Compound & System & Method & on-site magnetic moment of the solute [μ_B] & ΔM_tot (defective minus pristine cell) [μ_B] \\
\hline
fcc nickel & Ti-vacancy complex, at the global minimum of its migration energy profile & RPBE & -0.3 & -4.2 \\